First-principles data

bare Ru(0001), bis(ethylcyclopentadienyl)ruthenium adsorbed on a full inhibitor layer of C6H6 (bound by C6H6 → C6H6*; 2.5 per nm²), less one molecule per cell,, 1.57 nm² cell, gas at 10 Pa / transition-state theory on r2SCAN+rVV10 (remark: not checked against measurements; with estimated vibrations) / log10 of the equilibrium fractional coverage by the intact molecule, ignoring reactions (250 °C) -6.0
MoSi2 in I4/mmm, free-standing 0.68 nm thick (110) film, 3 atomic layers / PBEsol on rescaled r2SCAN geometries (remark: this method missed its lab check on elements' work functions) / work function 4.25 eV
amorphous In-Ga-Zn oxide (In:Ga:Zn = 5:1:6), O atom (bonded to 4 In; 3.00 Å from the defect) at an O vacancy holding one H (charge +1; as H on metal; the missing O was bonded to 3 In; nearest metals In at 2.1 Å, In at 2.3 Å, In at 2.6 Å, In at 2.9 Å and In at 3.3 Å) / r2SCAN (remark: such values missed their lab check; a learned potential made the glass) / quadrupole coupling C_Q of ¹⁷O -1.62 MHz / field-gradient asymmetry η 0.51
polar Pca2₁ HfO2 containing Mg on 3.12% of cation sites together with compensating O-site vacancies on 1.56% of O sites, -2% biaxially strained (111) film, disorder represented by a single Hf31MgO63 SQS, concerted polarization flip via Pbcm as the oxygens pass between cations from one side of their plane to the other / r2SCAN+rVV10 / mean travel of the anions relative to the cations 0.669 Å / effective charge of an anion over its travel -2.01 e
gas-phase reaction ScCp2Cl → ScCpCl + Cp / a collision-limit estimate on r2SCAN-D4//PBE0-D3(BJ) with Lindemann falloff (remark: not checked against measurements) / log10 of an upper bound on the rate constant in s⁻¹ (300 °C, in 100 Pa of N2) -15.5
Ta(NMe2)5 adsorbed on fluorinated α-Al2O3(0001), with 15.3 bridging F per nm², intact molecule, surface coverage 0.73 nm^-2 / r2SCAN+rVV10 (remark: not checked against measurements) / adsorption energy (negative if bound) -0.64 eV
Ge (Fd-3m) with In on 0.463% of the Ge sites (2.0×10²⁰ cm⁻³), periodic array of neutral dopants, at the undoped r2SCAN lattice, no spin-orbit coupling, conduction band edge taken at L / TASK on r2SCAN geometries (remark: not checked against measurements) / Fermi level below the valence band edge 0.163 eV / Fermi level below the conduction band edge 0.921 eV
Cl solute at the bcc Mo Σ7 (321)[-111] STGB, interstitial dopant, areal concentration 5.38×10¹⁸ m⁻² / r2SCAN (remark: the solute changed the boundary's structure) / shortest Cl-Mo distance 2.49 Å / shortest Cl-Cl distance 2.73 Å / Bader charge of the Cl solute -0.78 e / expansion normal to the boundary, relative to the clean one 0.72 Å
β-N4Si3, H in an interstitial position neighboring a Ti atom occupying a Si lattice site, charge -2, spin 1/2, about Cs symmetry, nucleus: N with 2 Si at 1.67 Å and 1 Ti at 1.93 Å, 1.93 Å from the atom with the most spin / HSE06 / isotropic ¹⁴N hyperfine coupling a -3.49 MHz / axial ¹⁴N hyperfine coupling b (A∥ = a + 2b) -0.34 MHz / quadrupole coupling eQVzz/h of ¹⁴N 1.55 MHz / field-gradient asymmetry η 0.00 / net spin on the atom (in its Voronoi cell) -0.003 electrons / net s spin on the atom (in its PAW sphere) -0.001 electrons
AsH3 on (2×1) Si0.5Ge0.5(100) with the dimer dangling bonds saturated by chlorine, one Cl per dimer atom, intact molecule, surface coverage 0.82 nm^-2 / r2SCAN+rVV10 (remark: one random arrangement of the alloy) / deformation energy of the surface 0.00 eV / deformation energy of the adsorbate 0.00 eV / interaction energy of the deformed adsorbate and surface -0.16 eV / nonlocal dispersion term of the adsorption energy -0.10 eV / zero-point energy change on adsorption 0.02 eV / highest harmonic wavenumber of the adsorbate 2210 cm-1
the gas-phase dissociative ionization e⁻ + V(O)Me2 → VMe2 + O⁺ + 2 e⁻ / ωB97M-V//ωB97X-D3(BJ) (remark: not checked against measurements; unsure, as CCSD(T) disagrees) / thermochemical threshold energy at 0 K 20.01 eV
polar orthorhombic (Pca21) Hf0.5Zr0.5O2 with La on 3.12% of the cation sites and Ta on 3.12% of the cation sites, stress-free, one quasi-random Hf15Zr15LaTaO64 cell, single domain, axis 1 the long one and 3 along the polarization as counted from fluorite / PBEsol (remark: not checked against measurements) / elastic constant C11 357 GPa / elastic constant C22 380 GPa / elastic constant C33 363 GPa / elastic constant C23 129 GPa / elastic constant C13 111 GPa / elastic constant C12 144 GPa
amorphous WO3 with 4.1 OH/nm² (model of the native oxide on W), reaction RuCp2 → C10H9Ru* + H* (by C-H scission; RuCp2 = bis(cyclopentadienyl)ruthenium), cell footprint 1.46 nm², gas pressure set to 10 Pa / transition-state theory on r2SCAN+rVV10 (remark: this method missed its lab check on sticking probabilities; one patch of a glass that a learned potential made; with estimated vibrations) / log10 of the prefactor of the reaction from the adsorbed state in s⁻¹ (250 °C) 13.1 / log10 of the rate constant of the reaction from the adsorbed state in s⁻¹ (250 °C) -1.5
t-phase (P42/nmc) ZrO2 with La and Y dopants on 6.25% and 6.25% of the cation sites and compensating vacancies on 3.12% of the O sublattice, zero pressure, one Zr28La2Y2O62 SQS / r2SCAN+rVV10 / volume per cation site 34.28 Å³
GaInO4Zn in R3m, Mg atom occupying an In lattice site, ordered cell, defect charge +1, defect density 1e20 cm⁻³, scattering by free carriers not included / HSE06 (partly with r2SCAN force constants) + T-matrix and Boltzmann transport (remark: the same calculation in r2SCAN missed its lab check on dopants that give free carriers; the defect's scattering is probably a little low; the real, disordered material conducts heat much less well) / lattice thermal conductivity at 300 K (perpendicular to c) 20.8 W/(m K) / lattice thermal conductivity at 300 K (along c) 16.0 W/(m K)
reaction Ni(CH2CHCH2)2(g) + 2 SiH3N(CH3)2(g) → NiSi2(s) + 2 CH3NCH2(g) + 3 C2H2(g) + 6 H2(g), per Ni(CH2CHCH2)2 consumed / RPBE//rev-vdW-DF2 (remark: this method missed its lab check, putting depositions too far uphill) / electronic reaction energy 7.27 eV / reaction free energy with each gas at 1 bar (200 °C) 1.20 eV / reaction free energy with each gas at 1 bar (300 °C) 0.15 eV / reaction free energy with each gas at 1 bar (400 °C) -0.91 eV
the third transition state in the aqueous cleavage of the Al-O bond of AlF2(H2O)-OAl(OH)2(H2O) (a cluster model of Al2O3) by HF2⁻, 3 further explicit waters, etchant at 1 mol/L, a path on which the metal first binds the new group; at this point: Al-O breaks / B3LYP-D4/C-PCM / Al-O distance (bond to the leaving group) 2.925 Å / magnitude of the imaginary frequency 66 cm-1
bare W(100) surface, one impact of a neutral 25 eV He atom, incident along the normal, on a line that passes 1.87 Å from W at the top and 1.94 Å from W at the top, slab at 0 K, at the moment of the greatest force on the projectile / r2SCAN (remark: not checked against measurements; one trajectory, not a mean) / potential energy (relative to the slab at rest and the projectile far away) 23.27 eV
amorphous SiO2 with 4.1×10¹⁴ OH/cm², reaction O-H* + HfCp(NMe2)3 → O-Hf(C5H5)(NMe2)2* + HNMe2 (HfCp(NMe2)3 = (cyclopentadienyl)tris(dimethylamido)hafnium) at a full inhibitor layer of trimethoxy(phenyl)silane (bound by SiPh(OMe)3 + H* → SiC8H11O2* + CH4O; 2.1 per nm²), less one molecule per cell,, 1.45 nm² periodic slab model / ωB97M-V//r2SCAN+rVV10 (remark: not checked against measurements; one patch of a glass that a learned potential made; the reference layer relaxed to a lower form; the slab has a lower form) / transition-state energy (relative to the separated reactants) -0.96 eV / activation barrier (from the adsorbed state) 0.24 eV / shift of the transition-state energy by the inhibitor (inhibited less uninhibited surface, each at its best site) 0.75 eV / reaction energy (from the separated reactants to the adsorbed products) -2.01 eV / reaction energy (from the separated reactants to the separated products) -1.63 eV
Si-I, Cu at a substitutional site, charge 0, spin 1/2, about Cs symmetry, nucleus: Cu with 4 Si at 2.28 to 2.37 Å, part of the defect, 2.37 Å from the atom with the most spin / DD-PBE0 on HSE06 geometries (remark: not the lowest state that a search found; not HSE06's ground state; may be spin-contaminated; sensitive to the k-mesh) / net spin on the atom (in its Voronoi cell) 0.161 electrons
gas-phase reaction Al(CH3)3 → Al(CH3)2 + CH3 / r2SCAN+rVV10//PBE0-D3(BJ) (remark: not checked against measurements) / reaction enthalpy at 298 K 320.5 kJ/mol
Ge-doped m-ZrO2 (P21/c), 3.12 cat% Ge, zero pressure, one Zr31GeO64 SQS / PBEsol (remark: not checked against measurements) / mean optical permittivity 5.29
freestanding ZrO2 membrane with (011) faces and 12 cation layers, derived from the centrosymmetric Pbcn polymorph, pristine surface, indexed using lattice parameters 5.0, 5.6 and 5.2 Å / r2SCAN+rVV10 (remark: not checked against measurements) / energy of the crystal that it was cut from relative to the bulk monoclinic (P21/c) phase 142.5 meV per cation
(100)-oriented Mo5Si3 surface in I4/mcm, outer planes as cut: Mo2/Si2/Mo2/Mo2Si2 at depths of 0.0/0.6/1.4/2.2 Å, axes: 9.7 × 9.7 × 4.9 Å / RPBE//rev-vdW-DF2 (remark: not checked against measurements) / surface energy 2.6 J/m²
CH3CHCH* → CH2CHCH* + H* on N/Ti-terminated TiN(100) / RPBE//rev-vdW-DF2 (remark: not checked against measurements) / reaction energy (each species adsorbed separately) 1.10 eV
the gas-phase dissociative ionization e⁻ + SnCl(OH)2 → Sn(OH)2 + Cl⁺ + 2 e⁻ / CCSD(T)//ωB97X-D3(BJ) (remark: not checked against measurements) / thermochemical threshold energy at 0 K 14.64 eV
interstitial hydrogen in amorphous indium zinc oxide (In:Zn = 1:5), simulation cell of 150 atoms, sample ID 5 / HSE06 + transition-state theory with r2SCAN prefactors (remark: a learned potential made the glass; the activation energy is too high, to judge by measurements) / log10 of the defect's diffusivity in cm²/s (charge +1, at 100 °C) -17.2 / log10 of the defect's diffusivity in cm²/s (charge +1, at 200 °C) -13.7 / log10 of the defect's diffusivity in cm²/s (charge +1, at 300 °C) -11.4 / log10 of the defect's diffusivity in cm²/s (charge +1, at 400 °C) -9.7
a-In–Ga–Zn–O with cation ratio In:Ga:Zn = 2:1:1, Zn atom (bonded to 5 O; to 4 O without the defect; 3.11 Å from the defect) at an O vacancy (charge +2; the missing O was bonded to 1 In, 2 Ga and 1 Zn; nearest metals Ga at 2.1 Å, Ga at 2.2 Å, In at 2.7 Å, Ga at 3.0 Å and Zn at 3.1 Å) / r2SCAN (remark: such values missed their lab check; a learned potential made the glass; includes a lasting rearrangement of the glass) / quadrupole coupling C_Q of ⁶⁷Zn -37.0 MHz / field-gradient asymmetry η 0.55
Zr in P63/mmc, Cu impurity / RPBE on r2SCAN geometries (remark: the same calculation in r2SCAN missed its lab check on differences between solutes) / equilibrium activation energy of diffusion by vacancies, from its most stable site 2.73 eV
AsIn in F-43m, (111) intrinsic stacking fault, 3% compressive strain normal to the plane, including the work done against the constant normal stress / LDA on r2SCAN geometries / step in an electron's potential energy across the fault (going towards the cation face) 0.020 eV
amorphous MoO3 with 4.1 × 10¹⁴ OH/cm² (model of Mo native oxide), inhibitor layer of 3-hexyne (bound by hexyne + H* → C6H11*), 1.46 nm² periodic slab, molecular surface concentration 0.7 nm⁻² / r2SCAN+rVV10 (remark: one patch of a glass that a learned potential made) / mean length of the C-O bonds to the surface 1.37 Å / mean Bader charge of a molecule's largest adsorbed fragment 0.85 e / change in the cell's dipole moment from the uninhibited surface (positive if its positive end points outward) 0.39 e Å
HBr/GaN(10-10), clean surface, coverage 1.01 per nm², reacted: split into Br (on Ga) and H (on N), 1 Br-H bond opened / ωB97M-V//r2SCAN+rVV10 (remark: not checked against measurements; other products may be lower) / reactive adsorption energy from the gas (negative if exothermic) -3.34 eV